Calculated properties

Ba$_2$Si$_3$O$_8$ in #4, biaxially strained by +1.5% in the (001) plane by DFT-PBEsol (remark: doubtful) -> hole mass (harmonic mean over directions) 4.686 m_e
SrAuSe$_2$ (strontium gold selenide) in #12 by hybrid DFT (HSE06) -> volume 28.1 Å³/atom